[r2SCAN+rVV10] monoclinic (P21/c) ZrO2 with Sc on 12.5% of the cation sites and compensating vacancies on 3.12% of the O sites, clamped to the polar phase's (001) plane at +2% biaxial strain, in its own lowest orientation, one quasi-random Zr28Sc4O62 cell (remark: not checked against measurements): ⟨ε^S⟩, static relative permittivity = 18.9, clamped out-of-plane static permittivity, with the long and twofold axes both in the film plane = 20.7, mean high-frequency relative permittivity = 4.75, smallest eigenvalue of the static ε_r tensor at zero strain change = 16.4, intermediate principal clamped static permittivity ε^S = 19.6, largest principal static relative permittivity ε^S = 20.8
[PBEsol on r2SCAN geometries] molybdenum monocarbide (P-6m2), vacancy-mediated Pt diffusion, occupying the C lattice site, associated with a missing C atom (remark: not checked against measurements; an upper bound; activation energies built on it missed their lab check): E_m in the (001) plane = 3.19 eV, upper limit on the migration energy for diffusion in all three dimensions = 4.47 eV, maximum saddle-point energy of the dopant-moving jumps, with the lowest dopant–vacancy pair as zero = 1.74 eV
[hybrid DFT (HSE06)] α-Al2O3 (R-3c), Ir on Al's site, charge +3, spin 3/2, about C3 symmetry, nucleus: O with 4 Al at 1.83 to 2.03 Å, 3.48 Å from the atom with the most spin, mean of 3 alike: ¹⁷O principal hyperfine coupling constant (smallest in magnitude) = -0.05 MHz, ¹⁷O HFC principal value A_ii (second largest in magnitude) = -0.25 MHz, ¹⁷O HFC principal value A_ii (greatest in magnitude) = -3.24 MHz, core contribution to the ¹⁷O Fermi contact term = 0.82 MHz
[hybrid DFT (HSE06)] substitutional lanthanum (La_Al) near the interface in an amorphous Al2O3-on-InGa3Zn2O8 stack, both layers amorphous, at a depth of 0.4 Å in amorphous InGa3Zn2O8 from interface 1, 5-fold coordinated by O (remark: one site in one model; shallow levels aren't counted; includes a wider rearrangement of the stack): equilibrium trap charge state with E_F at E_v of a-InGa3Zn2O8 = 2 e, stable charge state at the CBM of amorphous InGa3Zn2O8 = 0.00 e
[hybrid DFT (HSE06)] hafnium orthosilicate (I4_1/amd), P_Si-H_i pair, charge -1, spin 1/2, about C1 symmetry, nucleus: O with 1 Si at 1.63 Å and 2 Hf at 2.12 to 2.27 Å, 3.17 Å from the atom with the most spin (remark: this charge is never the stable one; the sign means little, as η is near 1): quadrupolar coupling constant χ of oxygen-17 = -2.76 MHz, η = 0.94
[rev-vdW-DF2//r2SCAN+rVV10] reorganized form of the bare monoclinic ZrO2 (001) facet after HF adsorption to a coverage of 16.8 nm⁻², cell area 1.07 nm² (remark: a rebuilt layer, which a real surface needn't reach): vacuum level shift relative to the unmodified surface, referenced to the electrostatic potential deep in the slab = -0.17 eV
[harmonic transition-state theory on optB88-vdW//rev-vdW-DF2] reaction Rh(acac)(cod)* + O* → Rh(cyclo[CH2CH2CHCHCH2CHCHCH])(acac)* + OH* on Rh(211), acac: acetylacetonate, cod: 1,5-cyclooctadiene (remark: the same calculation in rev-vdW-DF2 missed its lab check on barriers; the barrier may be far too high, as the path may not begin at the reactant's lowest pose): base-10 logarithm of the per-site forward rate constant in s⁻¹ at 200 °C and unit coverages = -2.0, base-10 logarithm of the per-site forward rate constant in s⁻¹ at 300 °C and unit coverages = 0.7, base-10 logarithm of the per-site forward rate constant in s⁻¹ at 400 °C and unit coverages = 2.6
[r2SCAN+rVV10//rev-vdW-DF2] elementary step SiH3N(CH3)2* → SiH2N(CH3)2* + H* on the Si termination of Mo3Si(110) at 5.9 nm⁻² I precoverage, A = 1.35 nm² (remark: the same calculation in rev-vdW-DF2 missed its lab check on clean surfaces' barriers; the layer rearranges into a higher form than its reference, and a lower one may exist; getting through the layer probably has a higher barrier; it binds differently on the clean surface): TS energy shift, covered minus clean surface, gas-referenced = 2.81 eV
[hybrid DFT (HSE06)] wurtzite aluminum nitride (P6_3mc), point defect W_Al, total spin moment of 3 μB in the 0 charge state and 4 μB in the -1 charge state (remark: the spin is unsure; such values missed their lab check): relaxation energy in charge state 0, from the equilibrium geometry of charge state -1 = 0.88 eV, Huang–Rhys factor for lattice relaxation after the charge-state change -1 → 0, evaluated in charge state 0 = 25, effective vibrational quantum ħΩ at charge 0 along the generalized coordinate Q between charge states 0 and -1 = 29 meV, relaxation energy in charge state -1, from the equilibrium geometry of charge state 0 = 0.68 eV, Huang–Rhys factor for lattice relaxation after the charge-state change 0 → -1, evaluated in charge state -1 = 21, effective vibrational quantum ħΩ at charge -1 along the generalized coordinate Q between charge states 0 and -1 = 25 meV
[DFT (PBEsol)] pristine Ru(0001), band of the antisymmetric N-H stretch of NH2 bonded to two Ru (2 modes per cell) at the reacting site after the step N2H4 → NH2* + NH2* (N2H4 dissociates at its N-N bond), simulation cell of 1.0 nm² (remark: such values missed their lab check in r2SCAN+rVV10; the product may have lower forms): intensity-weighted mean harmonic frequency = 3411 cm-1
[HSE06-D3(BJ)//r2SCAN+rVV10] β-Si3N4(0001) with 6.0 NH2 and 6.0 NH per nm², etch step (*N)2GeF2 + HF(g) + H2O(g) → (*N)GeF3···*NH + H2O(g) (HF adding across the Ge-N back bond, with H2O as the proton's relay; once the site has reacted with 1 HF; Ge in place of the reacting Si atom; the site also has a dative bond to *NH2), 1.50 nm² cell (remark: not checked against measurements): pre-reaction coadsorption energy of the two molecules (negative values indicate binding) = -1.49 eV
[ωB97X-D3(BJ)] the reactant complex of the gas-phase insertion CuCl + SiHCl → Cu(SiHCl2), singlet: Cu-Cl bond length (bond that breaks during the reaction) = 2.10 Å, Mayer bond index of the Cu-Cl bond that the reaction cleaves = 0.99, Cu–Si distance (bond formed in the reaction) = 2.17 Å, Mayer bond order of the Cu–Si bond formed in the reaction = 1.05, Si–Cl distance (bond formed in the reaction) = 4.27 Å, Mayer bond order of the Si–Cl bond formed in the reaction = 0.07
[r2SCAN+rVV10] bare Cu(111), O atom (in CO; bonded to C) of the adsorbed product of the step Ni(CO)4 → Ni(CO)3* + CO*, coverage 1.14 per nm² (remark: the product may have lower forms): bond length d(O-C) = 1.16 Å, vertical position with respect to the top non-H surface atom prior to adsorption = 2.6 Å
[DFT (r2SCAN)] a-In-Zn-O (cation ratio In:Zn = 1:5), O atom (bonded to 4 Zn; 2.80 Å from the defect) at an O vacancy holding one H (charge -1; as H on metal; the missing O was bonded to 4 Zn; nearest metals Zn at 1.9 Å, Zn at 1.9 Å, Zn at 2.0 Å, Zn at 2.5 Å and In at 3.0 Å) (remark: such values missed their lab check; a learned potential made the glass; it may ionize in a larger cell; metals trap two of the electrons, and in HSE06 such forms are almost never as stable as charge +1): oxygen-17 quadrupolar coupling C_Q = 4.29 MHz, quadrupole asymmetry parameter η = 0.33
[DFT (r2SCAN)] germanium-I, C_Ge-N_Ge pair, at the measured lattice, charge 0, C3v symmetry, local vibrational mode: the 3rd highest of 3 (remark: the cell may be too small): harmonic isotope shift ν(¹³C) − ν(¹²C) for substitution of the defect C atom = -9.8 cm-1, ν_harm(¹⁵N) − ν_harm(¹⁴N) for isotopic substitution of the defect N = -0.2 cm-1
[DFT (PBEsol)] HfO2(-111) (monoclinic, hydroxylated, terminal OH 2.3/nm², bridging OH 2.3/nm²), band of the symmetric S-O stretch of O bonded to Hf and S (mixed with the skeletal bend at S bonded to C and three O; one mode per cell) at the reacting site after the step OH* + MeSO3H → O3SMe* + H2O, simulation cell of 1.3 nm² (remark: not checked against measurements; the product may have lower forms): integrated IR absorption intensity per cell, polarised along the surface normal = 180 km/mol
[r2SCAN ΔSCF on r2SCAN+rVV10 geometries] bare GaAs(110) surface, surface As atom (bonded to 3 Ga, and to Zr of the adsorbate; 0.2 Å below the adsorbate-free surface's top heavy atom; one of 2 alike) beside intact adsorbed ZrCl4, at a coverage of 0.74/nm² (remark: its lab check passed, but had no case like this; its calibration, in a metal, may not carry over): As 3d5/2 core ionization energy (relative to the vacuum level of the surface with no adsorbate, calibrated using one experimental peak) = 45.58 eV
[PBEsol on HSE06 geometries] rutile stannic oxide, Ga_Sn-N_O pair, charge -1, spin 1/2, about C2v symmetry, nucleus: Sn with 6 O at 2.04 to 2.07 Å, 4.76 Å from the atom with the most spin (remark: the isotropic part lacks core polarization): a_iso(¹¹⁹Sn) = 45.4 MHz, anisotropic ¹¹⁹Sn hyperfine coupling constant b (A∥ = a + 2b) = 0.72 MHz
[r2SCAN molecular dynamics] AlF3, recoiling F atom, α-AlF3 structure, bonded to 2 Al, 176-atom cell at 0 K, kicked about 3° off [-1010], 78° from pointing at a bonded neighbour, on a line that passes 0.2 Å from the F atom 3.4 Å ahead, one trajectory after a recoil of 20.6 eV: distance of the primary knock-on atom (PKA) from its initial position at 3.11 fs = 0.45 Å, distance of the primary knock-on atom (PKA) from its initial position at 4.67 fs = 0.67 Å, distance of the primary knock-on atom (PKA) from its initial position at 6.25 fs = 0.88 Å, distance of the primary knock-on atom (PKA) from its initial position at 9.51 fs = 1.31 Å, distance of the primary knock-on atom (PKA) from its initial position at 13.91 fs = 1.82 Å, distance of the primary knock-on atom (PKA) from its initial position at 20.28 fs = 2.29 Å
[RPBE//r2SCAN+rVV10] fluorinated anatase TiO2(101) surface bearing 10.3 F per nm², reaction Ti* + 4 F* + 3 HNMe2(g) → Ti vacancy + TiF(NMe2)3(g) + 3 HF(g) at a top Ti atom (originally bonded to 4 O and 2 F), cell area 1.16 nm² (remark: r2SCAN+rVV10 missed its lab check on which materials etch): ΔE_rxn per atom removed (overall reaction) = 4.37 eV
[LAK on r2SCAN geometries] amorphous In-Ga-Zn oxide (In:Ga:Zn = 1:1:4), H atom (neighbours Zn at 1.59 Å (which has 3 O), Zn at 1.90 Å (3 O); nearest O at 2.57 and 2.81 Å) at an O vacancy holding one H (charge -1; as H on metal; the missing O was bonded to 1 Ga and 2 Zn; nearest metals Zn at 1.4 Å, Ga at 1.8 Å, Zn at 2.0 Å, Zn at 3.4 Å and In at 3.6 Å) (remark: such values missed their lab check, which had only other elements; a learned potential made the glass; it may ionize in a larger cell; metals trap two of the electrons, and in HSE06 such forms are almost never as stable as charge +1): quadrupolar coupling C_Q(²H) = 0.062 MHz, quadrupole asymmetry parameter η = 0.28
[harmonic transition-state theory on rev-vdW-DF2] reaction Ir(EtCp)(cod)* → Ir(cod)* + (EtCp)* on Ir(100), cod: 1,5-cyclooctadiene (remark: this method missed its lab check on barriers; DFT didn't follow the whole path): log₁₀ of the forward rate constant k_f (s⁻¹) at 200 °C = 11.4, log₁₀ of the forward rate constant k_f (s⁻¹) at 300 °C = 11.6, log₁₀ of the forward rate constant k_f (s⁻¹) at 400 °C = 11.8, log10 k_b (s⁻¹ per site, unit coverages) at 300 °C = -23.5, base-10 logarithm of the reactive sticking coefficient at 300 °C = 0.0
[RPBE on rescaled rev-vdW-DF2 geometries] subsurface interstitial F under the Si-terminated tetragonal WSi2(112) surface, the most weakly bound atom of an adsorbed layer of 9.7 F atoms/nm² (8 per cell), with the others left on the surface, most stable site 2.15 to 4.3 Å deep (remark: the same calculation in rev-vdW-DF2 missed its lab check on pure metals; metastable, as a structure with a displaced host atom lies lower; reference state: metastable, as a structure with another adatom moved lies lower): energy relative to adsorbed F = 5.03 eV
[TASK] interstitial oxygen near the interface between amorphous HfO2 and monolayer MoS2, 0.1 Å into the monolayer MoS2 from interface 2, bonded to 3 Hf at charge +2, bonded to 3 Hf at charge -2 (remark: one site in one model; shallow levels aren't counted; includes a wider rearrangement of the stack; a charge that is stable in HSE06 wasn't tried in r2SCAN; the defect moves or rebonds away from this site): lowest-energy charge state when the Fermi level lies at the monolayer MoS2 valence-band edge = 2 e, equilibrium charge state (E_F at the 1L-MoS2 CBM) = 0.00 e
[hybrid DFT (HSE06)] Si vacancy near the interface of a SiO2 layer on 4H-SiC(1-100), 1.0 Å into the 4H-SiC from interface 1, at a site bonded to 3 C + 1 O, Fermi level at the VBM of 4H-SiC, against Si (remark: one site in one model; the defect moves or rebonds away from this site; includes a wider rearrangement of the stack; not checked against measurements): E_f (q = +2) = 3.26 eV, E_f (q = +1) = 4.15 eV, E_f (q = 0) = 5.74 eV, E_f (q = -1) = 8.00 eV
[DFT (r2SCAN)] a-In–Ga–Zn–O with cation ratio In:Ga:Zn = 10:1:1, In atom (bonded to 7 O at 2.10 to 2.56 Å), pristine structure from quench run 6 (remark: such values missed their lab check, which had only other elements; a learned potential made the glass): ¹¹⁵In quadrupole coupling C_Q (eQV_zz/h) = -198 MHz, quadrupole asymmetry parameter η = 0.23
[HSE06+rVV10 on r2SCAN+rVV10 geometries] single Hf atom on freestanding 1T-HfS2 monolayer with two S vacancies at nearest sites on opposite faces (remark: not checked against measurements; assumes that the spin changes freely; a site away from the opening is lower): out-of-plane migration barrier through the layer, starting at the deepest site = 2.13 eV
[DFT (r2SCAN)] HfO2:Ba (Pca2₁, 6.25% cation-site substitution, 3.12% of O sites vacant for charge balance), (111)-oriented film, ε = 0% (biaxial), one Hf30Ba2O62 special quasirandom structure, monodomain, x1 along the long cell axis, x3 along P referenced to fluorite (remark: not checked against measurements): C11 = 338 GPa, C22 = 337 GPa, C33 = 352 GPa, C23 = 110 GPa, C13 = 96 GPa, C12 = 119 GPa
[DD-r2SCAN] carbon (Fd-3m), As_C-H_i pair, total magnetization (μB): 1 for q = +1, 0 for q = 0, metastable minimum for q = 0 (remark: the pair isn't bound at some charges; such values missed their lab check): emission FWHM at 0 K for electron capture in charge state +1 = 0.38 eV, emission FWHM at 0 K for hole capture in charge state 0 = 0.30 eV
[RPBE] NbAl3 (I4/mmm), D022 structure, in uniaxial strain normal to (001), lateral lattice held: true stress at 1.2% elongation = 3.03 GPa, true stress at 3% elongation = 7.21 GPa, true stress at 6% elongation = 13.2 GPa, true stress at 9% elongation = 18.1 GPa, true stress at 12% elongation = 21.9 GPa, true stress at 15% elongation = 24.7 GPa
[HSE06-D3(BJ)//r2SCAN+rVV10] beta-ZrF4 (-111), reaction Zr* + 4 F* + 2 SiH4(g) → Zr vacancy + ZrH2F2(g) + 2 SiH3F(g) at a top Zr atom (originally bonded to 6 F), cell area 1.80 nm² (remark: r2SCAN+rVV10 missed its lab check on which materials etch): ΔE_rxn per atom removed (overall reaction) = 4.67 eV
[DFT (r2SCAN)] Hf0.25Zr0.75O2:Ba (Pca2₁, 6.25% cation-site substitution, 3.12% of O sites vacant for charge balance), σ = 0, Zr23Hf7Ba2O62 SQS (one configuration), homogeneous P reversal through Pbcm, O anions traversing the metal planes (remark: not checked against measurements): polarization switching barrier = 127.2 meV per formula unit, energy difference between the reversed and initial states at fixed dopant positions = 0.6 meV per formula unit, half the switched polarization along c = 61.4 μC/cm²